Computed values

rev-vdW-DF2 run on bare tetragonal SrTiO3(001), TiO2-ended, ordered monolayer of the amine C8H19N (R-NH2 → RNH2*, R = octyl) (remark: not checked against measurements; a small difference, which magnifies errors) finished: reaction energy per added molecule (on going from 3.30 to 4.95 per nm², negative if favourable) = -1.4 eV
transition-state theory on RPBE//r²SCAN+rVV10 run on amorphous Si2N2O with NH2, OH and NH surface densities of 1.7, 3.4 and 3.4 nm⁻², respectively, etch step (*N)(*O)2SiF + HF(g) → (*N)(*O)SiF2 + *OH (HF breaking the Si-O back bond), at the Si that starts bonded to F at 1.59, O at 1.62, O at 1.62 and N at 1.70 Å, whose 1.62 Å bond breaks, 1.18 nm² cell (remark: r2SCAN+rVV10 missed its lab check on barriers; a higher saddle may lie on the way; its edge-sharing tetrahedra may be unusually reactive; one patch of a glass that a learned potential made; one site of one small amorphous model; the surface is metastable, as it has a lower form) finished: log10 of the rate of crossing the barrier in s⁻¹ (from the gas at 1 Torr, per free site, 250 °C) = -5.3, log10 of the rate of crossing the barrier in s⁻¹ (from the gas at 1 Torr, per free site, 600 °C) = -2.1, log10 of the rate constant of crossing the barrier in s⁻¹ (from the adsorbed state, 25 °C) = -8.6, log10 of the rate constant of crossing the barrier in s⁻¹ (from the adsorbed state, 250 °C) = 0.6, log10 of the rate constant of crossing the barrier in s⁻¹ (from the adsorbed state, 600 °C) = 5.5
r2SCAN meta-GGA run on GaP (F-43m) with Se on 1.56% of the P sites (3.9×10²⁰ cm⁻³), periodic array of neutral dopants, at the undoped r2SCAN lattice, no spin-orbit coupling (remark: the same calculation in HSE06 missed its lab check) finished: calculated change in the band gap on doping (between the host-like band edges) = -0.011 eV
r2SCAN meta-GGA run on interstitial Sn in PSG, P/Si = 0.125, charge 0, mean over cells (remark: the glass is a bond-switching model) finished: Bader charge of Sn (at the start of migration) = 1.48 e, net spin moment (at the start of migration) = 0.0 μB, distance from Sn to its nearest atom (at the start of migration) = 2.03 Å, strain energy of the glass (at the start of migration) = 6.65 eV
ωB97M-V/SMD//B3LYP-D4 run on oxidation by aqueous H2SO5 of the Si-Si bond at a (100)-like Si(OH)2-Si edge site of the H-terminated Si10 cage model of silicon, 3 further explicit waters, etchant at 1 mol/L, its parts already together, multistep oxidation (remark: this method missed its lab check; the change with temperature is unreliable) finished: Gibbs energy barrier at 80 °C (largest rise from the reactants or any minimum reached first) = 92.3 kJ/mol, log10 of the Eyring rate per bond in s⁻¹ (80 °C, 1 mol/L of preassociated etchant) = -0.8, Gibbs energy barrier at 130 °C (largest rise from the reactants or any minimum reached first) = 103.4 kJ/mol, log10 of the Eyring rate per bond in s⁻¹ (130 °C, 1 mol/L of preassociated etchant) = -0.5
r²SCAN+rVV10 on rev-vdW-DF2 geometries run on Si(111), with one OH on each top Si atom, ordered monolayer of the aminosilane C16H37NSi (O-H* + R-SiMe2(NMe2) → O-SiMe2R* + HNMe2, R = dodecyl), 2.23 molecules per nm², 2 per cell (remark: not checked against measurements) finished: reaction energy per molecule (from the uncoated surface and the gas, negative if favourable) = -1.57 eV
r²SCAN+rVV10 run on a single Os adatom on Au(100) (remark: the adatom is metastable, as it's lower once it enters or rearranges the surface) finished: energy change on exchange with a surface atom = -0.538 eV
RPBE//r²SCAN+rVV10 run on adsorbate-free W(110), reaction W(CO)6 → W(CO)5* + CO* (dissociative adsorption), 1.13 nm² cell (remark: r2SCAN+rVV10 missed its lab check on barriers; a barrierless path may exist; a higher saddle may lie on the way; a lower path may exist; the saddle covers only a later part of the step; the saddle covers only part of the step) finished: reverse barrier = 0.62 eV
optB86b-vdW on r²SCAN geometries run on Ta2AlC (tantalum aluminum carbide) (space group P63/mmc), vacancy-mediated Li diffusion, on Al's site, paired with a vacancy of Al (remark: the same calculation in r2SCAN missed its lab check; diffusion in real samples may be far faster) finished: activation energy of diffusion with equilibrium vacancies (against bulk Al) = 3.87 eV
r2SCAN meta-GGA run on amorphous In-Ga-Zn oxide (In:Ga:Zn = 2:1:3), O atom (bonded to 1 In and 3 Zn; 3.29 Å from the defect) at an O vacancy holding one H (charge +1; as H on metal; the missing O was bonded to 4 In; nearest metals In at 2.1 Å, In at 2.2 Å, In at 2.4 Å, In at 2.7 Å and Zn at 3.0 Å) (remark: not checked against measurements; a learned potential made the glass; without the cell's charged background, about 0.2 eV higher per unit of positive charge; with the core hole its sign may differ) finished: initial-state O 1s binding-energy shift (relative to its element's mean in the defect-free film) = 0.09 eV, initial-state O 1s binding-energy shift (relative to the same atom without the defect) = 0.12 eV
harmonic transition-state theory on optB88-vdW//rev-vdW-DF2 run on N2O* → NO* + N* on Ru(0001) with 2.9 trimethylenemethane units per nm² preadsorbed, 1.02 nm² cell, tmm: trimethylenemethane (remark: the same calculation in rev-vdW-DF2 missed its lab check on clean surfaces' barriers) finished: log10 of the forward rate constant in s⁻¹ (200 °C) = 11.0, log10 of the forward rate constant in s⁻¹ (300 °C) = 11.3, log10 of the forward rate constant in s⁻¹ (400 °C) = 11.6, log10 of the backward rate constant in s⁻¹ (300 °C, per site at unit coverages) = -6.1, log10 of the reaction probability per collision from the gas (300 °C, if the layer doesn't block it) = 0.0
PBEsol on rescaled r²SCAN geometries run on nickel monosilicide (space group Pnma), P interstitial defect, most stable site, P taken from PH3 with release of H2 (remark: not checked against measurements; the lowest interstitial has a host atom off its site, which may take a high barrier to reach; in the undisturbed crystal it would dissolve less, bind to vacancies much more strongly and perhaps move faster) finished: solution energy (without zero-point energy) = 2.53 eV, solution energy (with zero-point energy from r2SCAN) = 2.36 eV
ωB97M-V/C-PCM//B3LYP-D4 run on cleavage of the Al–As bond by HF in water for the AlCl2(H2O)-AsH2 cluster model of AlAs, 3 further explicit waters, etchant at 1 mol/L, direct path with no adduct (remark: this method missed its lab check; includes the metal's uptake of water; the metal may hold too few waters) finished: Gibbs energy of the reactant complex relative to the separated reactants (25 °C) = -2.8 kJ/mol, Gibbs energy of the first transition state relative to the separated reactants (H transfer, 25 °C) = 10.9 kJ/mol, Gibbs energy of the intermediate relative to the separated reactants (with the bond whole and no new group other than water on the metal, 25 °C) = -67.1 kJ/mol, Gibbs energy of the second transition state relative to the separated reactants (Al-F forms, Al-As breaks and 2 H transfers, 25 °C) = 8.8 kJ/mol, Gibbs energy of the product complex relative to the separated reactants (25 °C) = -115.5 kJ/mol
r²SCAN on HSE06 geometries run on wurtzite aluminum nitride (space group P63mc), Mg at the Al position adjacent to Zr at the Al position, charge -1, spin 1/2, about Cs symmetry, nucleus: Zr with 5 N at 1.99 to 2.73 Å, part of the defect and with the most spin finished: net spin on the atom (in its Voronoi cell) = 0.609 electrons
r²SCAN on HSE06 geometries run on cubic diamond (carbon), O at a substitutional site adjacent to Sn at a substitutional site, charge -1, spin 1/2, about C1 symmetry, nucleus: C with 4 C at 1.52 to 1.55 Å, 2.3 Å from the atom with the most spin finished: net spin on the atom (in its Voronoi cell) = 0.020 electrons
DD-RSH-CAM run on Al7BN8 (space group Cm), Mn at the B position, an ordered alloy (remark: this method missed its lab check on levels) finished: zero phonon line (electron capture at charge 0) = 3.99 eV, relaxation energy (electron capture at charge 0) = 0.86 eV, mean phonon energy (electron capture at charge 0) = 87 meV, lower bound on the Huang Rhys factor (electron capture at charge 0) = 9.9, classical barrier to nonradiative capture (electron capture at charge 0) = 2.85 eV, emission peak if radiative (electron capture at charge 0) = 3.13 eV
r²SCAN+rVV10 run on H-covered Ge(111) with one adatom bound to each topmost Ge, etch step (*Ge)GeCl3 + H2O(g) → *GeH + GeCl3(OH)(g) (H2O breaking the last Ge-Ge back bond), 1.25 nm² cell (remark: this method missed its lab check on barriers) finished: activation barrier (from the adsorbed state) = 2.28 eV, transition-state energy (relative to the separated reactants) = 2.00 eV, reverse barrier (from the adsorbed products) = 1.61 eV, overall barrier (largest rise from any state to a later one, desorption included) = 2.28 eV
GGA-PBEsol run on monoclinic HfO2(001) surface after amination, with 3.8 bridging NH2 per nm² and 3.8 bridging OH per nm², band of the bend of NH bonded to two Hf and Mo (the lower in wavenumber of 2 such; one mode per cell) at the reacting site after the step N-H* + MoO2Cl2 → N-MoO2Cl* + HCl, 1.1 nm² cell (remark: such values missed their lab check in r2SCAN+rVV10; the product may have lower forms) finished: harmonic wavenumber = 673 cm-1
r2SCAN meta-GGA run on amorphous In-Ga-Zn-O (In:Ga:Zn = 1:2:1), O atom (bonded to 1 In, 1 Ga and 1 Zn; 2.97 Å from the defect) at interstitial H (charge +1; as a hydroxyl; nearest metals Zn at 2.3 Å, In at 2.4 Å, Ga at 2.6 Å, In at 2.6 Å and Ga at 2.8 Å) (remark: such values missed their lab check; a learned potential made the glass) finished: quadrupole coupling C_Q of ¹⁷O = 4.61 MHz, field-gradient asymmetry η = 0.41
HSE06 hybrid DFT run on wurtzite gallium nitride, P at the N position adjacent to interstitial N, charge 0, spin 1/2, about Cs symmetry, nucleus: Ga with 4 N at 1.93 to 1.96 Å, 5.07 Å from the atom with the most spin, mean of 2 alike finished: quadrupole coupling eQVzz/h of ⁶⁹Ga = -5.66 MHz, field-gradient asymmetry η = 0.58, net spin on the atom (in its Voronoi cell) = 0.004 electrons, net s spin on the atom (in its PAW sphere) = 0.001 electrons, net p spin on the atom (in its PAW sphere) = 0.003 electrons
harmonic transition-state theory on rev-vdW-DF2 run on reaction Ni(iPr-amd)2* → Ni(CH3CH(CH2)NC(CH3)NCH(CH3)CH3)(iPr-amd)* + H* on Al/Ni-terminated NiAl(110) precovered with 0.6 iPr-amd per nm², 1.64 nm² cell, iPr-amd: N,N'-diisopropylacetamidinate (remark: this method missed its lab check on clean surfaces' barriers; the layer rearranges into a higher form than its reference, and a lower one may exist; may be too fast, as any rise to the separated fragments isn't counted) finished: log10 of the forward rate constant in s⁻¹ (200 °C) = 4.3, log10 of the forward rate constant in s⁻¹ (300 °C) = 5.9, log10 of the forward rate constant in s⁻¹ (400 °C) = 7.0
one-shot HSE06 on r²SCAN+rVV10 orbitals and geometries run on unsupported slab model of β-Ga2O3(010) built from 7 cation layers of the C2/m crystal, indexed on a 12.2 × 3.0 × 5.8 Å cell, bare (remark: not checked against measurements; the k-mesh can miss a band edge) finished: electron affinity (from the bulk band edge, mean of both faces) = 5.20 eV
PBEsol on HSE06 geometries run on ordered Hf0.5Zr0.5O2 (space group Pc), S at the O position, polar orthorhombic phase, Hf and Zr in alternate (001) planes, charge +1, spin 1/2, on the O site with 2 Hf and 1 Zr at a mean 2.11 Å, about C1 symmetry, nucleus: O with 2 Hf at 2.05 to 2.26 Å and 1 Zr at 2.17 Å, 2.74 Å from the atom with the most spin (remark: this charge is never the stable one) finished: isotropic ¹⁷O hyperfine coupling a = -20.4 MHz, axial ¹⁷O hyperfine coupling b (A∥ = a + 2b) = -18.6 MHz, quadrupole coupling eQVzz/h of ¹⁷O = 1.90 MHz, net spin on the atom (in its Voronoi cell) = 0.123 electrons
r2SCAN meta-GGA run on amorphous In-Zn-O with In:Zn = 5:1, In atom (bonded to 5 O; to 4 O without the defect; 2.67 Å from the defect) at interstitial H (charge -1; as a hydroxyl; nearest metals Zn at 2.5 Å, In at 2.6 Å, In at 2.6 Å, In at 2.7 Å and In at 3.1 Å) (remark: not checked against measurements; a learned potential made the glass; it may ionize in a larger cell; metals trap two of the electrons, and in HSE06 such forms are almost never as stable as charge +1; includes a lasting rearrangement of the glass; without the cell's charged background, about 0.2 eV higher per unit of positive charge; with the core hole its sign may differ) finished: initial-state In 1s binding-energy shift (relative to its element's mean in the defect-free film) = -0.10 eV, initial-state In 1s binding-energy shift (relative to the same atom without the defect) = -0.40 eV
r²SCAN+rVV10 run on hydroxylated MgO(111) with 13.1 bridging OH per nm², etch step *Mg + *OH + HCl(g) + H2O(g) → *Mg-Cl + H2O(g) + H2O(g) (HCl turning OH into H2O, with H2O as the proton's relay), 0.91 nm² cell (remark: the saddle covers only a later part of the step; the saddle may be that of another motion) finished: Mg-Cl distance at the transition state (a bond that the reaction forms) = 3.93 Å, O-H distance at the transition state (a bond that the reaction forms, shorter of two) = 0.97 Å, O-H distance at the transition state (a bond that the reaction forms, longer of two) = 0.99 Å, Cl-H distance at the transition state (a bond that the reaction breaks) = 2.08 Å, O-H distance at the transition state (a bond that the reaction breaks) = 2.16 Å, O-Mg distance at the transition state (a bond that the reaction breaks, shortest of 3) = 3.54 Å
r²SCAN+rVV10 run on Al,V-codoped polar orthorhombic HfO2 (Pca2₁) with 6.25% Al and 6.25% V on the cation sites, stress-free, one quasi-random Hf28Al2V2O64 cell, uniform polarization reversal with the polar and spacer layers swapping roles (remark: not checked against measurements) finished: switching barrier = 19.0 meV per formula unit, energy of the reversed state relative to the start, with the dopants left in place = -9.0 meV per formula unit, spontaneous polarization (half the charge switched along c) = 36.7 μC/cm²
r²SCAN-D4/SMD//B3LYP-D4 run on aqueous Si–N cleavage in a silicon nitride cluster model (ring Si(NH2)2NH(SiH2NH)3, site Si(NH2)2-NH, etchant H3PO4), 3 further explicit waters, etchant at 1 mol/L, associative path (remark: this method missed its lab check; ωB97M-V's Si-N barriers are far below those from measured etch rates) finished: Gibbs energy barrier at 25 °C (largest rise from the reactants or any minimum reached first) = 36.3 kJ/mol, log10 of the Eyring rate per bond in s⁻¹ (25 °C, 1 mol/L of etchant) = 6.4
GGA-PBEsol run on Bi diffusion in bulk Rh (remark: the same calculation in r2SCAN missed its lab check) finished: activation energy including any defect formation = 3.51 eV
rev-vdW-DF2 run on Ir(acac)3 adsorbed on Ir(211) precovered with 5.5 CO per nm², 1.82 nm² cell, acac: acetylacetonate finished: net Bader charge on the adsorbate = 0.33 e, work function change on adsorption = -1.72 eV, highest harmonic wavenumber of the adsorbate = 3116 cm-1
DD-RSH-CAM run on ZrSiO4 (space group I41/amd), interstitial Mn (remark: a lower state may be missing; this method missed its lab check on levels) finished: emission width at 300 K (electron capture at charge +3) = 0.89 eV
PBEsol ΔSCF on r²SCAN geometries run on C-type yttrium oxide, F at the O position adjacent to N at the O position, charge 0, atom: N with 4 Y at 2.20 to 2.27 Å, part of the defect (remark: such values missed their lab check) finished: core-level N 1s binding-energy shift (relative to N on O's site at charge -1) = 0.38 eV
optB88-vdW//rev-vdW-DF2 run on reaction Ta((CH3)3CN)(HN(CH3)2)N* → Ta((CH3)3CN)N* + HN(CH3)2* on N-terminated ε-TaN(10-11) (remark: this method puts whole depositions too far uphill) finished: reaction energy (each species adsorbed separately) = 0.00 eV